First-principles data

Task: estimate the GGA-PBE result for CuPt-ordered InAlP2 (space group R3m) (+2.25% uniaxial strain along [11-20]).
Answer: mean strain normal to the load axis -0.581 %

Q: What does PBE+D3(BJ) give for S₂Se₂VW (space group P-6m2, hexagonal) (-1% uniaxial deformation along [1-100])?
A: The mean strain normal to the load axis is 0.194 %.